Q: What does r2SCAN+rVV10 give for C<sub>5</sub>FeS<sub>5</sub> (C2/c)?
A: The mean distance from the S site to its first shell of neighbours is 1.543 Å.

Q: What does HSE06 give for Au2CoGeS4 (Pmn21) (spins alternating (001) planes)?
A: The magnetic moment is 0.00 μB per atom.

Q: What does r2SCAN+D3(BJ) give for C<sub>4</sub>H<sub>6</sub>N<sub>2</sub>Te<sub>2</sub>Ge (Pmmn) (at 2 GPa)?
A: The lowest optical phonon at the zone centre (negative if imaginary) is 26.98 cm⁻¹.

Q: What does SCAN give for Pt<sub>2</sub>Cu<sub>3</sub>Au<sub>3</sub> (P2/m) (remark: doubtful: it includes the strain energy of another functional's geometry)?
A: The formation energy is -0.07 eV per atom.